DFT results

HSE06 gives Ag₂SSe₂Si (Cmc2₁) a ΔE_f of -0.39 eV per atom. PBEsol predicts that TaCoMo (P-4m2) (2 + 2 superlattice) has an atomic volume of 14.5 A^3/atom.